Calculated properties

Neutral Pt_{Si} in tetragonal CaPt2SiZn (P4/nmm) (30-atom supercell, referenced to the pure elements) was studied in PET-OMat-S (machine-learned potential), where its defect formation energy equals 1.2 eV.
Au_{Ag} (site 4 of 5) in monoclinic Ag5Al4Cu (Pm) (sublattice concentration 1/20) was studied in DFT (PBEsol), where its substitutional energy equals -0.5 eV.
The (100) surface of Pd3Cu7 (C2/m) (19.3 Å film) was studied in BEEF-vdW, where its near-Fermi-level density of states (DOS, window half-width ≈ 0.2 eV) equals 0.291 states/eV per atom.
Within PET-OMAD-S (machine-learned potential), Sn_{C} in orthorhombic CGe2Si3 (C2221) (sublattice concentration 1/4) is found to have a substitutional energy of 1.2 eV.
rhombohedral GeNSc2 (R-3m) was studied in TM, where its near-Fermi-level density of states (DOS, window half-width ≈ 0.4 eV) equals 0.289 states/eV per atom.
Within hybrid DFT (HSE06), neutral V_{Na} (site 2 of 2) in monoclinic Na2NiO4Sn (P2/m) (32-site supercell) is found to have a calculated largest energy gap near the Fermi level of 2.280 eV, a calculated occupied-unoccupied gap of 0.000 eV, a net spin magnetisation per cell of 7 μB and a largest atomic spin magnetic moment of 1.698 μB.
Within DFT-LDA, a 2D slab of Br2FY is found to have an electron affinity of 4.0 eV.
Within DFT-LDA, rhombohedral F6NiRh (R-3) is found to have a magnetic moment per atom of 0.1 μ_B/atom.